Computed values

Crystal	Space group	Case	Theory	Result
PbMnF8	C2/m	(100) slab	HSE06, as a correction to r²SCAN+rVV10	ionisation energy by HSE06 11.49 eV; electron affinity by HSE06 at the most stable face 7.37 eV
HgGe20Sb3I3	Pm-3n	-	r²SCAN+rVV10	computed band gap 1.06 eV
SiI2	Pnma	-	r²SCAN+rVV10	density 4.19 g/cm³; energy above competing phases 31 meV/atom; cohesive energy 2.89 eV/atom
Sc2ZrO	Cmmm	-	DFT-r2SCAN	bulk modulus 101 GPa
Co3NiSi8	I4/mmm	-	DFT-r2SCAN	bulk modulus 195 GPa
HgCdSO3F4	P2_1	-	HSE06+D3	volume 13.4 Å³/atom
NaCaLa4Pt6As6	C2	-	DFT-r2SCAN	net magnetic moment 0.00 μB/atom
Th4TiN5	Immm	-	DFT-r2SCAN	resistivity times mean free path 18.5 10⁻¹⁶ Ω m²; resistivity times mean free path, along the best axis 14.4 10⁻¹⁶ Ω m²; resistivity times mean free path, along the worst axis 31.5 10⁻¹⁶ Ω m²; spin polarisation of the current, negative for the minority spin 0.00 %
Ti4RuSe8	P-3m1	-	DFT-HSE06	computed band gap 0.00 eV
La3BiMgO4	I4mm	-	DFT-r2SCAN	formation energy -2.95 eV/atom
Ca3Ga2Hf2SiO12	I41/acd	-	DFT-r2SCAN	density 5.64 g/cm³; energy above competing phases -35 meV/atom; cohesive energy 6.37 eV/atom
MgRuSb	F-43m	-	DFT-r2SCAN	formation energy -0.16 eV/atom